First-principles data

monoclinic C₂H₂N₄O₁₂ in P2₁/c, +1.2% isotropic strain within the (010) plane by rVV10 → harmonic average of the effective mass of holes over crystal directions 4.144 m0, strain energy E_s 0.228 meV atom⁻¹, ⟨σ_∥⟩ (tension positive) 0.288 GPa
chalcostibite CuSbS₂ in Pnma, pressure: 3 GPa by PBEsol → harmonic average of the effective mass of holes over crystal directions 2.072 m0
trigonal HfInNaF₆ in P312, +2% isotropic strain within the (101̄0) plane by r2SCAN (remark: doubtful) → harmonic average of the effective mass of holes over crystal directions 1.859 m0
SnGeO3 in R-3, -1% uniaxial strain along [11-20] by r²SCAN+rVV10 → harmonic average of the effective mass of holes over crystal directions 0.478 m0, strain energy E_s 0.919 meV atom⁻¹, uniaxial stress (tension positive) -1.799 GPa
orthorhombic ordered Cs₀.₅Rb₀.₅LiCdTe₂ in C222 by TASK → harmonic average of the effective mass of holes over crystal directions 0.597 m0
As₅P, nanosheet by PBEsol (remark: doubtful: the gap is so narrow that the bands may be inverted) → harmonic average of the effective mass of holes over crystal directions 0.166 m0
monoclinic Bi₃CuO₆ in P2/m by r2SCAN (remark: doubtful) → harmonic average of the effective mass of holes over crystal directions 2.221 m0
R-Nb₂O₅, -2% isotropic strain within the (010) plane by PBEsol → harmonic average of the effective mass of holes over crystal directions 1.910 m0, strain energy E_s 11.43 meV atom⁻¹, ⟨σ_∥⟩ (tension positive) -6.606 GPa
triclinic C₁₀H₁₀Br₂N₂ in P1̄, pressure: 2 GPa by HISS (remark: doubtful) → harmonic average of the effective mass of holes over crystal directions 2.352 m0
monoclinic Ba₂Si₃O₈ in P2₁, -0.75% isotropic strain within the (001) plane by PBEsol (remark: doubtful) → harmonic average of the effective mass of holes over crystal directions 4.718 m0
tetragonal GeS₂ in P4₂/nmc, pressure: 3 GPa by r2SCAN → harmonic average of the effective mass of holes over crystal directions 1.137 m0
monoclinic GeFBr in P2₁/m by r²SCAN+rVV10 → harmonic average of the effective mass of holes over crystal directions 0.747 m0
tetragonal HgZn₂S₂Te in I4̄m2, pressure: 3 GPa by PBEsol → harmonic average of the effective mass of holes over crystal directions 0.159 m0
orthorhombic PtZnO₃ in Cmmm by r2SCAN → harmonic average of the effective mass of holes over crystal directions 1.371 m0, median of the energy distribution of optical transitions 5.161 eV
AgAs₂BiSe₆, nanosheet, in the AgP₂BiSe₆ lattice by AM05 → harmonic average of the effective mass of holes over crystal directions 0.252 m0
trigonal ordered SnMgS₀.₅Se₁.₅ in P3m1, in the Pb₂Mg₂SSe₃ lattice by r2SCAN → harmonic average of the effective mass of holes over crystal directions 0.601 m0
rhombohedral ordered Hg₀.₅Zn₀.₅O in R3̄m, -2.4% isotropic strain within the (101̄0) plane by optB88-vdW (remark: doubtful: a label or description may not fit the structure that was computed) → harmonic average of the effective mass of holes over crystal directions 1.121 m0
wurtzite ZnO in P63mc by PBEsol → harmonic average of the effective mass of holes over crystal directions 0.401 m0; vs measured: hole mass = 0.59 m_e (wurtzite)
trigonal InSbS₃ in P3m1 by TASK → harmonic average of the effective mass of holes over crystal directions 0.896 m0
Hf2Pd2GaBi in P-4m2 by r2SCAN (remark: doubtful: the gap is so narrow that the bands may be inverted) → harmonic average of the effective mass of holes over crystal directions 0.584 m0
cubic YNaTlCsCl₆ in F4̄3m by r2SCAN (remark: doubtful) → harmonic average of the effective mass of holes over crystal directions 1.797 m0
monoclinic Cu₂AgFrS₂ in C2/c, P1̄-ordered by mBEEF → harmonic average of the effective mass of holes over crystal directions 0.779 m0
monoclinic NaP₃O₈ in C2/m by TPSS → harmonic average of the effective mass of holes over crystal directions 1.728 m0
orthorhombic C₂N₂Te₂Se in Pnma, pressure: 1 GPa by rVV10 (remark: doubtful) → harmonic average of the effective mass of holes over crystal directions 0.600 m0
triclinic Sr₂Se₃ in P1̄ by MGGAC (remark: doubtful) → harmonic average of the effective mass of holes over crystal directions 0.888 m0
triclinic C₅H₄N₂O₃Te₂ in P1̄ by rVV10 (remark: doubtful) → harmonic average of the effective mass of holes over crystal directions 1.708 m0
trigonal ordered Cs₀.₅Rb₀.₅MgSb₀.₅P₀.₅ in P3̄m1 by r2SCAN → harmonic average of the effective mass of holes over crystal directions 0.338 m0
monoclinic CBr₃F₃Ge in C2/m by rVV10 → harmonic average of the effective mass of holes over crystal directions 1.846 m0
perovskite KZnF3 in Pm-3m, +1.2% biaxial strain in the (110) plane by r2SCAN (remark: doubtful) → harmonic average of the effective mass of holes over crystal directions 1.175 m0
C2H4P4 in Cc by r²SCAN+rVV10 → harmonic average of the effective mass of holes over crystal directions 2.431 m0
Cd3Zn2Se4Te in R3m by r²SCAN+rVV10 (remark: doubtful: the gap is so narrow that the bands may be inverted) → harmonic average of the effective mass of holes over crystal directions 0.250 m0
WZ GaAs by PBEsol+D3(BJ) → harmonic average of the effective mass of holes over crystal directions 0.106 m0; vs measured: GaAs (zincblende, F-43m): hole mass = 0.47 m_e (300 K)